First-principles data

rock-salt LaS (space group Fm-3m) | PBE+D3(BJ) | bulk modulus: 88 GPa; vs expt.: bulk modulus 83 GPa (fcc)